Simulation summary

monoclinic AgAuPt₃ (Cm) was studied in PBEsol, where its mean distance from Au to its 12 nearest neighbours equals 2.809 Å and its mean distance from Ag to its 12 nearest neighbours equals 2.809 Å. rhombohedral SbTe₂Ti₂ (R-3m) was studied in LDA, where its calculated band gap equals 0.00 eV. Within LDA, orthorhombic La₄SbSe₃ (Pmmm) is found to have a density of states within about 0.4 eV of the Fermi level of 0.505 states/eV per atom. The (010) surface of FrRbCu2Te2 (Cm) (8.7 Å film) was studied in PBEsol, where its calculated band gap equals 1.54 eV. triclinic Ba₂Se₃(010) (P-1) (14.7 Å thick layer) was studied in HSE06, where its calculated band gap equals 2.34 eV. The (111) surface of Rb2ZrBr6 (Fm-3m) (18.4 Å film) was studied in r2SCAN+rVV10, where its surface energy equals 0.15 J/m2. orthorhombic Br₄Cl₁₉Ru₈Se (Amm2) was studied in rev-vdW-DF2, where its density of states within about 0.4 eV of the Fermi level equals 0.714 states/eV per atom. orthorhombic AuTa₂(100) (Fmmm) (9.1 Å thick layer) was studied in PBEsol, where its surface energy equals 2.57 J/m2.